Mg at the Σ7 (321)[-111] symmetric tilt grain boundary in fcc Rh (1.23 solute atoms per nm²) was studied in DFT (PBEsol) (remark: the same calculation in r2SCAN missed its lab check), where its segregation energy at the most stable site, relative to the most stable site in bulk Rh (negative = bound) equals -0.21 eV.